* Cd2SeTe (space group Cm): PBEsol+D3(BJ) calculated smallest direct gap 0.297 eV
* AsHgNi (space group P4/nmm), at 1.5 GPa: PET-OMAD-S (machine-learned potential) volume 16.6 Å³/atom